Calculated properties

Task: estimate the r2SCAN+rVV10 result for Cr₃MoSe₈ (space group Pm) (for T = 600 K).
Answer: median heat-carrier speed in the least thermally conductive direction 1.3 km/s and κ-weighted median phonon lifetime for transport along the least conductive direction 33 ps

Q: What does DFT (r2SCAN) give for O₄Sn₃ (space group Pbam) (for T = 600 K)?
A: The median heat-carrier speed in the least thermally conductive direction is 1.3 km/s and the κ-weighted median phonon lifetime for transport along the least conductive direction is 10 ps.

Q: What does r2SCAN+rVV10 give for GaCrSe3 (space group Cmc21) (at 600 K)?
A: The median heat-carrier speed in the least thermally conductive direction is 1.3 km/s and the κ-weighted median phonon lifetime for transport along the least conductive direction is 55 ps.

Task: estimate the DFT (r2SCAN) result for Bi₂ErIO₄ (space group P4/mmm) (for T = 300 K).
Answer: median group speed of heat-carrying modes in the direction of best heat conduction 1.7 km/s and median lifetime of the phonons responsible for heat conduction along the easiest heat-flow direction 9.6 ps

Q: What does r2SCAN+rVV10 give for InSbSe (space group Cm) (for T = 300 K)?
A: The median group speed of heat-carrying modes in the direction of best heat conduction is 1.3 km/s and the median lifetime of the phonons responsible for heat conduction along the easiest heat-flow direction is 21 ps.

Task: estimate the DFT (r2SCAN) result for HgNaO₄P (space group Cmcm) (for T = 300 K).
Answer: median heat-carrier speed in the least thermally conductive direction 1.4 km/s and κ-weighted median phonon lifetime for transport along the least conductive direction 7.1 ps

Task: estimate the r2SCAN+U+rVV10 result for CdCl2-type Cl₂Co (for T = 300 K).
Answer: median group speed of heat-carrying modes in the direction of best heat conduction 2.4 km/s and median lifetime of the phonons responsible for heat conduction along the easiest heat-flow direction 5.2 ps

Q: What does r2SCAN+rVV10 give for orpiment (As₂S₃) (for T = 600 K)?
A: The median group speed of heat-carrying modes in the direction of best heat conduction is 1.9 km/s and the median lifetime of the phonons responsible for heat conduction along the easiest heat-flow direction is 4.8 ps.